DFT results

Formula & Symmetry & Case & Functional & Remark & Result \\
\hline
NiPt$_2$Ti$_2$ZrGe$_3$ & P1 & P1 configuration, 50% heteroatomic pairs & PET-OMat-S+D3(BJ) (machine-learned potential) & - & energy relative to the ordered Cm structure -1.410 meV atom⁻¹ \\
Al$_4$NiCr$_3$ & P4/mmm & - & r²SCAN & - & V/N 13.3 Å^3/atom \\
InFe$_3$ & P6$_3$/mmc & moments aligned in the same direction & PBEsol & - & magnetic moment per atom 1.66 Bohr magnetons per atom \\
PbBa$_4$SeI$_2$ & P2/m & (001)-plane biaxial strain: -1.5% & PBEsol & - & reflectivity R(λ = 589 nm) 23.12 %; real refractive index (589 nm) 2.345; extinction coefficient at 589 nm 1.006; real refractive index (193 nm) 1.588; extinction coefficient at 193 nm 1.508 \\
ordered GeS$_{0.25}$Se$_{0.25}$Te$_{0.5}$ & Fmm2 & - & revTPSS & - & electronic density of states near the Fermi level (within about 0.2 eV) 0.015 states/eV per atom \\
ScY$_4$LaO$_9$ & Cm & - & r²SCAN & - & V/N 13.8 Å^3/atom \\
Ni$_2$FeSb & Fm$\bar{3}$m & - & PBEsol & not the ground state & minimum optical phonon frequency ω$_{min}$ at the Γ point (imaginary modes negative) 136.5 1/cm \\
MgCa$_3$O & Pm$\bar{3}$m & - & r²SCAN & - & V/N 24.4 Å^3/atom \\
ordered Al$_2$Se$_2$Te$_{0.5}$S$_{0.5}$ & Pmm2 & +3% (100) biaxial strain, out-of-plane dimension fixed & r²SCAN & - & theoretical energy band gap 2.65 eV \\
SnGe2SeTe2 & I4/mmm & - & PBEsol & - & modulus of rigidity (Hill average) 34.15 GPa; VRH Young's modulus 84.98 GPa; elastic stiffness coefficient c$_{11}$ 107.0 GPa; elastic stiffness coefficient c$_{12}$ 58.18 GPa; elastic stiffness coefficient c$_{13}$ 2.75 GPa; elastic stiffness coefficient c$_{33}$ 157.1 GPa \\
Au$_5$Y$_2$P$_2$ & P4/mmm & - & PBEsol & - & V/N 18.6 Å^3/atom \\
ordered LaCuAl$_{0.5}$In$_{0.5}$Ga$_2$ & Pmm2 & - & MACE-MPA-0 (machine-learned potential) & - & B$_0$ 70 GPa \\